Calculated properties

oxidation of the Si–Si bond in the silicon cluster model Si(SiH3)(OH)2–SiH3 by aqueous peracetic acid, 3 additional explicit water molecules, 1 M etchant, stepwise oxidation
functional: ωB97M-V/SMD//B3LYP-D4
remark: this method missed its lab check
G(reactant complex) − G(separated reactants) at 25 °C: 12.1 kJ/mol
first transition-state Gibbs energy referenced to infinitely separated reactants (silicon–oxygen bond formation and 3 hydrogen transfers, 25 °C): 71.7 kJ/mol
Gibbs energy of the addition intermediate at 25 °C measured from the isolated reactants: 45.1 kJ/mol
Gibbs energy of the second transition state relative to the separated reactants (2 Si-O bonds form, Si-Si breaks and O-O breaks, 25 °C): 76.2 kJ/mol
relative free energy of the product complex (PC) at 25 °C, with the sum of the isolated reactants set to zero: -536.7 kJ/mol

clean TiN(100), reaction Ru(tmm)(CO)3 → Ru(tmm)(CO)2* + CO* (Ru(tmm)(CO)3 = tricarbonyl(trimethylenemethane)ruthenium) at a full inhibitor layer of ethanethiol (bound by EtSH → C2H5S* + ½ H2; 5.0 per nm²), supercell area 1.78 nm², p_gas = 10 Pa
functional: transition-state theory on r²SCAN+rVV10
remark: not checked against measurements; a higher saddle may lie on the way; from a constrained structure, not a true saddle; its electronic state is in doubt; with estimated vibrations
log10 of the first-order pre-exponential factor for reaction of the adsorbed species in s⁻¹ at 250 °C: 11.3
log10 of the rate constant from the adsorbed state in s⁻¹ at 250 °C: -5.9

amorphous Al2O3 with 7.2 OH per nm², reaction Mo(CO)6 → Mo(CO)5* + CO at a full inhibitor layer of trichloro(propyl)silane (bound by Si(nPr)Cl3 + H* → SiC3H7Cl2* + HCl; 2.7 per nm²), 1.11 nm² cell
functional: ωB97M-V//r²SCAN+rVV10
remark: not checked against measurements; one patch of a glass that a learned potential made; the slab has a lower form
final-state energy with products adsorbed, relative to reactants at infinite separation: 2.16 eV
ΔE_rxn (separated reactants → separated products): 2.33 eV

MoC in P-6m2, Al migration by the vacancy mechanism, on Mo's site, paired with a vacancy of Mo
functional: RPBE on r²SCAN geometries
remark: not checked against measurements; activation energies built on it missed their lab check
migration energy in the (001) plane: 2.52 eV
upper bound on the migration barrier for three-dimensional diffusion: 3.27 eV
energy of the highest solute–vacancy exchange transition state above the lowest-energy solute–vacancy pair: 0.97 eV

O vacancy near the interface of SiO2 on Si(001) under 1.5% biaxial tension, 0.3 Å into the Si from interface 1, at a site bonded to 2 Si, Fermi level at the VBM of Si, against O2 molecules
functional: HSE06
remark: one site in one model; not checked against measurements
formation energy for a defect charge of 0: 5.17 eV

polar o-phase (Pca21) Hf0.5Zr0.5O2 (011) film with 8 layers of metal ions and vacuum on both sides, P ∥ c, alternating Hf/Zr planes, 1×2 cell, 1 OH⁻ (+ face) and 1 H⁺ (− face) adsorbed per 75 Å²
functional: r²SCAN+rVV10
remark: not checked against measurements
mid-film polar off-centering as a proportion of bulk, measured along the bulk off-centering direction: 71 %
absolute in-plane polar displacement of the cations with respect to the anions at mid-film: 0.157 Å
mid-film polar displacement δz (cations relative to anions, z toward the positive face): 0.137 Å

(Sc_Al)₂ complex at the 180° domain wall lying in the (10-10) plane of wurtzite AlN, zigzag inversion domain boundary IDB*, charge state 0, defect at fractional coordinates (0.333, 0.667, 0) and (-0.667, -0.333, 0) of the non-polar parent cell, one defect per 93 Å² of wall
functional: r²SCAN+rVV10
distance from Sc to its nearest bonded neighbor at the lowest-energy domain-wall site: 2.02 Å
Sc Bader charge at the energetically favoured wall site: 1.87 e
smallest Sc bond length, lower-energy domain: 2.02 Å
net Bader charge of Sc in the lower-energy domain: 1.87 e

reaction Co(iPr-amd)2(g) + 2 SiH3N(CH3)2(g) → CoSi2(s) + 2 HN(CH3)2(g) + 2 CH3CCH(g) + 4 CH3CN(g) + C2H4(g) + 7 H2(g), iPr-amd: N,N'-diisopropylacetamidinate
functional: ωB97M-V with measured sublimation enthalpies and rev-vdW-DF2's formation energy of the solid
remark: this method missed its lab check
ΔH_rxn(298 K): 8.17 eV

aq. HO2⁻ oxidation of SiHF2-SiH3 (Si-Si bond, Si cluster model), 3 additional explicit water molecules, 1 M etchant, stepwise oxidation
functional: ωB97M-V/SMD//B3LYP-D4
remark: this method missed its lab check; the vibrations don't confirm a saddle
electronic energy of the third transition state relative to the separated reactants (Si-O forms and Si-O breaks): -45.8 kJ/mol

thermal atomic layer deposition of Al3Ta from sequential pulses of TaF5, Al(N(CH3)2)3 and H2 on the Al-terminated Al3Ta(110) surface, doses: 10 Pa for 2 s then 100 Pa for 10 s then 100 Pa for 10 s, with 5 s purges
functional: a mean-field microkinetic model on RPBE//rev-vdW-DF2 (worse than guessing on published processes)
remark: this model missed its lab check; saturation is unsure, as dense layers rebuild the surface; no growth of Al3Ta, with solid Ta2C favoured; that may be false, as this functional puts deposition too far uphill; not yet steady
net Al atom uptake per ALD cycle at 100 °C: 0.00 atoms/nm²
net Ta atom uptake per ALD cycle at 100 °C: 0.026 atoms/nm²

SiC in No. 216, interstitial H at the coherent twin boundary on (111), rotational twin, charge state +1
functional: PBEsol on r²SCAN geometries
remark: not checked against measurements
minimum segregation energy over sites in the planar fault, for the side of the polar fault on which the defect has the lower energy, negative if bound to the fault: 0.039 eV
minimum segregation energy over sites near the planar fault, for the side of the polar fault on which the defect has the lower energy, negative if bound to the fault: 0.006 eV

gas-phase dissociation SnMeCl3⁺ → SnCl3⁺ + CH3
functional: ωB97M-V//ωB97X-D3(BJ)
remark: not checked against measurements
dissociation energy D_0: 1.12 eV

otherwise clean Si(001)-(2×1) surface, reaction CH3* + H* → CH4(g) (recombinative desorption) at facing atoms of two dimer rows (Si-CH3 and Si-H), 2.36 nm² surface cell
functional: r²SCAN+rVV10
remark: a bare dimer is flat rather than buckled in some state
R(C-H) in the transition-state geometry, new bond: 1.38 Å
R(Si-C) in the transition-state geometry, bond broken: 2.52 Å
R(Si-H) in the transition-state geometry, bond broken: 1.80 Å
lower bound on the magnitude of the imaginary frequency at the transition state: 1099 cm^-1

a-InGaZnO4 at a low density of 5.53 g/cm³, Zn atom (bonded to 4 O; 3.90 Å from the defect) at an O vacancy holding one H (charge -1; as H on metal; the missing O was bonded to 1 Ga and 2 Zn; nearest metals Zn at 1.8 Å, Zn at 2.5 Å, Ga at 2.7 Å, Zn at 3.4 Å and Ga at 3.8 Å)
functional: HSE06 on r²SCAN geometries
remark: such values missed their lab check; a learned potential made the glass; metals trap two of the electrons, and in HSE06 such forms are almost never as stable as charge +1
C_Q(⁶⁷Zn): -19.2 MHz

Ir in No. 225, free-standing 0.81 nm diameter [111] nanowire, 24 atoms per unit cell, T = 300 K, transport along the wire axis
functional: r²SCAN
remark: not checked against measurements; magnetic here, unlike the bulk, perhaps spuriously; functionals differ widely on its moments; another spin state competes; the k-mesh may miscount a channel
G_ball: 1.83 G₀
G_ballistic/A: 0.275 ×10¹⁵ S/m²
ballistic conductance per unit area relative to bulk: 0.146
ratio of electrical conductivity to that of the bulk for a common constant relaxation time: 0.0224
proportion of the ballistic conductance G_bal in the spin channel with the higher transmission: 50 %

B-Ta2O5 in No. 15, substitutional K on the Ta site (K(Ta))
functional: r²SCAN
remark: the spin is unsure; this charge state isn't settled
K site-projected magnetic moment inside the PAW augmentation sphere, defect charge +1: 0.00 μB
K site-projected magnetic moment inside the PAW augmentation sphere, defect charge -1: 0.00 μB

MgO in No. 225, substitutional P on the O site (P(O)), charge state -1, free-carrier scattering neglected, defect concentration 1 × 10²⁰ cm⁻³
functional: HSE06 (partly with r²SCAN force constants) + T-matrix and Boltzmann transport
remark: the same calculation in r2SCAN missed its lab check on dopants that give free carriers; the defect's scattering is probably a little low
mean defect scattering rate of 2 THz phonons: 0.31 ns⁻¹
mean defect scattering rate of 3 THz phonons: 2.2 ns⁻¹
mean defect scattering rate of 4 THz phonons: 12 ns⁻¹
mean defect scattering rate of 6 THz phonons: 350 ns⁻¹
mean defect scattering rate of 8 THz phonons: 180 ns⁻¹
mean defect scattering rate of 12 THz phonons: 260 ns⁻¹

the reaction Al(CH3)3* + RhCl(CO)2* → Al(CH3)3Cl* + Rh(CO)2* on Rh(111)
functional: rev-vdW-DF2
remark: this method puts whole depositions too far uphill; a pose with a barely broken bond is lower
ΔE of reaction with adsorbates at infinite separation: 1.08 eV

CH3I on Ru(0001)
functional: r²SCAN+rVV10//rev-vdW-DF2
remark: the same calculation in rev-vdW-DF2 missed its lab check on binding energies
Gibbs adsorption energy within the harmonic approximation at 200 °C and 10 Pa: -0.37 eV
Gibbs adsorption energy within the harmonic approximation at 300 °C and 10 Pa: -0.15 eV
Gibbs adsorption energy within the harmonic approximation at 400 °C and 10 Pa: 0.07 eV

*CH3N(CH2)CHCHNCH3 → *CH3N(CH)CHCHNCH3 + *H on the Co/Si-terminated CoSi(100) facet
functional: rev-vdW-DF2
remark: not checked against measurements
ΔE of reaction with adsorbates at infinite separation: 0.20 eV

GaMe3/Pt(111) (bare surface), coverage 0.94 per nm², reacted: split into GaCH3 (on Pt) and 2 × CH3 (on Pt), 2 Ga-C bonds opened
functional: r²SCAN+rVV10
shortest adsorbate–surface Ga–Pt distance: 2.44 Å
shortest adsorbate–surface C–Pt distance: 2.06 Å

YPdZn in Pnma, r2SCAN structure, axes b < a < c
functional: PBEsol + Boltzmann transport with a constant mean free path
remark: the same calculation in r2SCAN missed its lab check; so anisotropic that a polycrystal's value can lie far from the mean
ordinary Hall coefficient for B ∥ a and ωcτ ≪ 1 at 295 K (RH < 0 for electrons): 1.71 ×10⁻¹⁰ m³/C
ordinary Hall coefficient R0 at 295 K in a weak field parallel to b (negative for electron-like carriers): 1.52 ×10⁻¹⁰ m³/C
weak-field ordinary Hall constant at 295 K for a c-axis field (positive if hole-like): 2.25 ×10⁻¹⁰ m³/C
ordinary Hall coefficient R0 in the weak-field limit at 295 K, averaged over directions (negative for electron-like carriers): 1.83 ×10⁻¹⁰ m³/C

a-In–Ga–Zn–O with cation ratio In:Ga:Zn = 4:1:1, O atom (bonded to 1 In, 1 Ga and 1 Zn; 2.99 Å from the defect) at interstitial H (charge -1; as a hydroxyl; nearest metals In at 2.4 Å, Zn at 2.6 Å, In at 2.8 Å, In at 2.8 Å and In at 3.1 Å)
functional: LAK on r²SCAN geometries
remark: such values missed their lab check; a learned potential made the glass; metals trap two of the electrons, and in HSE06 such forms are almost never as stable as charge +1; includes a lasting rearrangement of the glass
NQCC C_Q for ¹⁷O: 3.71 MHz

clean anatase TiO2(101) with adsorbed TaCl5, molecularly adsorbed at 0.86 per nm²
functional: ωB97M-V//r²SCAN+rVV10
remark: not checked against measurements
binding energy to the surface (negative if bound): -2.22 eV

amorphous SiO2 with 4.1 OH/nm², reaction [C2H3O2]* + HfI4 → I* + [C2H3O2]HfI3 at a full inhibitor layer of acetic acid (bound by AcOH + OH* → C2H3O2* + H2O; 3.4 per nm²), 1.45 nm² supercell
functional: r²SCAN+rVV10
remark: not checked against measurements; one patch of a glass that a learned potential made; the slab has a lower form
transition-state energy relative to the separated reactants: 0.49 eV
ETS − EIS, with the adsorbed state as initial state (IS): 2.00 eV
final-state energy with products adsorbed, relative to reactants at infinite separation: -0.59 eV
ΔE_rxn (separated reactants → separated products): 0.24 eV

TiSi2 in No. 70, dissolved Pt, chemical potentials bounded by the elemental phases or spontaneous vacancy formation, competing compounds not considered
functional: optB86b-vdW on r²SCAN geometries
remark: the same calculation in r2SCAN missed its lab check; this route is in doubt
activation energy for Si-vacancy-mediated diffusion at equilibrium under Ti-rich conditions, referenced to the most stable site: 1.94 eV
Q (V_Si mechanism, equilibrium, Si-rich, from the most stable site): 3.86 eV

the gas-phase ligand exchange VCl4 + Al(CH3)3 → V(CH3)Cl3 + Al(CH3)2Cl
functional: transition-state theory with Eckart tunneling on r²SCAN-D4//ωB97X-D3(BJ)
remark: not checked against measurements; part of the path wasn't followed, so the barrier may be higher; overstated, as the saddle lies below the reactants
common logarithm of the high-pressure limiting rate coefficient in cm³ molecule⁻¹ s⁻¹ at 100 °C: -13.1
common logarithm of the high-pressure limiting rate coefficient in cm³ molecule⁻¹ s⁻¹ at 200 °C: -13.5
common logarithm of the high-pressure limiting rate coefficient in cm³ molecule⁻¹ s⁻¹ at 300 °C: -13.7
common logarithm of the high-pressure limiting rate coefficient in cm³ molecule⁻¹ s⁻¹ at 400 °C: -13.8

the gas-phase reaction S(OtBu)2 → S(OH)(OtBu) + Me2C=CH2
functional: CCSD(T)//PBE0-D3(BJ)
remark: not checked against measurements
ΔH‡_298K for a single step: 220.8 kJ/mol

bulk solid phase of YF3 in Pnma, etch reaction YF3(s) + 2 HCl(g) → YFCl2(g) + 2 HF(g)
functional: ωB97M-V//r²SCAN+rVV10
remark: only r2SCAN+rVV10 has a lab check's verdict
energy of the overall reaction per atom removed: 4.85 eV

gaseous WH5, name: tungsten pentahydride
functional: B2GP-PLYP-D3(BJ)//ωB97X-D3(BJ)
remark: not checked against measurements
vertical IP: 8.72 eV
ionization energy (adiabatic, cation rearranged): 8.53 eV
electron affinity (vertical): 0.88 eV
AEA: 1.30 eV
vertical electron detachment energy of the anion: 2.60 eV

bare W(110), reaction [C2H3O2]* + Mo(NtBu)2(NMe2)2 → NMe2* + [C2H3O2]Mo(NtBu)2(NMe2)* (Mo(NtBu)2(NMe2)2 = bis(tert-butylimido)bis(dimethylamido)molybdenum) at a full inhibitor layer of acetic acid (bound by AcOH → C2H3O2* + ½ H2; 7.4 per nm²), 1.48 nm² cell
functional: optB88-vdW//r²SCAN+rVV10
remark: not checked against measurements; from a constrained structure, not a true saddle
transition-state energy relative to the separated reactants: 6.27 eV
ETS − EIS, with the adsorbed state as initial state (IS): 7.16 eV

Cu2O(100) with 5.6 bridging OH per 100 Å² (model for the native oxide on copper), bis(cyclopentadienyl)dimethylhafnium adsorbed, 1.43 nm² supercell
functional: transition-state theory on HSE06-D3(BJ)//r²SCAN+rVV10
remark: not checked against measurements
activation energy for molecular desorption from the Arrhenius equation at 250 °C: 1.01 eV
log10(k_des/s⁻¹) for molecular desorption at 150 °C: 5.5
log10(k_des/s⁻¹) for molecular desorption at 250 °C: 7.8
log10(k_des/s⁻¹) for molecular desorption at 350 °C: 9.3
log10(k_des/s⁻¹) for molecular desorption at 450 °C: 10.4